| crystal | case | functional | remark | quadrupole coupling C_Q of ¹⁷O [MHz] |
|---|---|---|---|---|
| glassy InGaZnO<sub>4</sub> | O atom (bonded to 2 Ga and 1 Zn; to 1 In, 2 Ga and 1 Zn without the defect; 3.20 Å from the defect) at an O vacancy (charge 0; the missing O was bonded to 1 In, 1 Ga and 2 Zn; nearest metals Ga at 1.8 Å, In at 2.3 Å, Zn at 2.5 Å, Zn at 2.5 Å and Zn at 3.2 Å) | HSE06 on r2SCAN geometries | such values missed their lab check; a learned potential made the glass | 3.99 |